HSE06 on r²SCAN geometries gives a Ga atom (neighbours O at 1.82, 1.83, 1.85 and 1.91 Å; nearest metal In at 2.92 Å; 2.92 Å from the defect) at interstitial H (charge 0; as H on metal; nearest metals Zn at 1.7 Å, Zn at 2.7 Å, Zn at 2.8 Å, Ga at 2.9 Å and Zn at 3.0 Å) in glassy InGaZnO₄ (remark: a learned potential made the glass; this method's Ga and In couplings were 30 to 70% too small in two measured radicals; the isotropic part lacks core polarization; this form is never the stable one in HSE06) a ⁶⁹Ga isotropic hyperfine coupling constant of -16.9 MHz, a ⁶⁹Ga principal HFCC (smallest in magnitude) of -16.2 MHz, an intermediate-magnitude ⁶⁹Ga A-tensor principal component of -16.9 MHz and a largest-magnitude principal value of the ⁶⁹Ga hyperfine tensor of -17.4 MHz.
DFT-r2SCAN predicts that a Ga atom (neighbours O at 1.83, 1.83 and 1.87 Å; nearest metal Ga at 2.82 Å; 2.0 Å from the defect) with the most spin in its sphere at an O vacancy holding one H (charge 0; as H on metal; the missing O was bonded to 3 Ga; nearest metals Ga at 1.7 Å, Ga at 2.0 Å, Ga at 2.2 Å, Ga at 3.0 Å and Ga at 3.4 Å) in glassy Ga₂O₃ (remark: not checked against measurements; a learned potential made the glass; this method's Ga and In couplings were 30 to 70% too small in two measured radicals; the isotropic part lacks core polarization; this form is never the stable one in HSE06) has a ⁶⁹Ga isotropic hyperfine coupling constant of 1448 MHz, a ⁶⁹Ga principal HFCC (smallest in magnitude) of 1392 MHz, an intermediate-magnitude ⁶⁹Ga A-tensor principal component of 1398 MHz and a largest-magnitude principal value of the ⁶⁹Ga hyperfine tensor of 1554 MHz.